Computed values

crystal, symmetry, system, functional, surface energy [J/m²], observed
tetragonal intermetallic TiAl7(114) surface, P4/nmm, -, r²SCAN, 1.1, -
BaSnGe, Pnma, (010) surface, r²SCAN, 0.4, -
orthorhombic beryllium cadmium arsenide BeCdAs4(010) surface, F222, -, r²SCAN, 0.3, -
rhombohedral yttrium oxide Y2O3(12-32) surface, R-3, -, r²SCAN, 1.4, "Y2O3 (cubic, Ia-3): mean surface energy = 1.66 J/m² (surface enthalpy)"
tetragonal Cs7Lu3Ga4HfO16(110) surface, P-4, -, r²SCAN, 0.8, -
tetragonal magnesium hafnium gallium antimonide MgHf9Ga2Sb4(411) surface, I-42m, -, r2SCAN+rVV10, 1.8, -
tetragonal Y10AuP5S4(001) surface, P4/mmm, -, r²SCAN, 0.8, -
monoclinic Ga2OF4(10-1) surface, P2_1/c, -, r²SCAN, 0.6, -
MnFe6Ge2, P-3m1, (10-12) surface, r²SCAN, 1.9, -
tetragonal zinc chromium telluride ZnCrTe2(102) surface, I-42d, -, r²SCAN, 0.3, -
tetragonal strontium platinum arsenide SrPt2As2(101) surface, I4/mmm, -, r²SCAN, 0.4, -
Rh3AlBi2, P63/mcm, (0001) surface, r²SCAN, 0.7, -
GaAlF6, R32, (10-10) surface, r²SCAN, 1.0, -
NaCaPbInSe4, C2/c, (112) surface, r²SCAN, 0.4, -
trigonal intermetallic NbMo2Tc3(11-20) surface, P-3m1, -, r2SCAN+rVV10, 3.1, -
monoclinic ZnInSbTe(010) surface, Cc, -, r2SCAN+rVV10, 0.5, -